With r2SCAN meta-GGA, we obtain for AlCd2AgO4 (I-42m) an rms vibrational amplitude of silver along a single axis at T = 0 K of 0.058 Å, an rms vibrational amplitude of cadmium along a single axis at T = 0 K of 0.043 Å, an rms vibrational amplitude of aluminum along a single axis at T = 0 K of 0.046 Å and an rms vibrational amplitude of oxygen along a single axis at T = 0 K of 0.060 Å.
With r²SCAN with HSE06 band edges, we obtain for Ta vacancy in AlTaO4 (C2/m) (in the growth that favours it most) a formation energy in the +3 charge state with the Fermi level at the valence band maximum of 4.75 eV.